Calculated properties

crystal; system; theory; remark; frequency of resonant phonon scattering [THz]
3C-SiC; Rh-for-Si substitution (Rh_{Si}), q = +1; PBEsol (partly with r²SCAN force constants) + T-matrix; "not checked against measurements; the defect's scattering is probably a little low; a weak resonance can come from the cell's size; from a small supercell, whose images affect the defect strongly"; 4.3